Calculated properties

Calculations on the reaction O-AlEt2* + N2H4 → O-AlEt(NHNH2)* + C2H6 (co-reactant's ligand exchange; following O-H* + AlEt3 → O-AlEt2* + C2H6; the grafted Al is bonded to one O and one OH of the surface) on α-cristobalite SiO2(101) with 4.9 single silanols per nm² (1.63 nm² cell) with HSE06-D3(BJ)//r2SCAN+rVV10 yield a theoretical gap of the thin slab with its surface states (before the step) of 5.11 eV, a highest occupied level of the slab (before the step, relative to vacuum) of -6.53 eV, a lowest unoccupied level of the slab (before the step, relative to vacuum) of -1.42 eV, a theoretical gap of the thin slab with its surface states (at the transition state) of 5.94 eV, a theoretical gap of the thin slab with its surface states (after the step, with any gaseous product gone) of 5.53 eV and a highest occupied level of the slab (after the step, with any gaseous product gone, relative to vacuum) of -6.55 eV. Calculations on the etch step (*Ge)SiHF2 → *GeF + SiHF(g) (SiHF leaving) on Ge(111), with one H on each top Ge atom (1.25 nm² cell) with HSE06-D3(BJ)//r2SCAN+rVV10 (remark: its k-points omit Γ, so the gap may be too wide; the saddle covers only part of the step; the saddle may be that of another motion) yield a theoretical gap of the thin slab with its surface states (at the transition state) of 1.67 eV.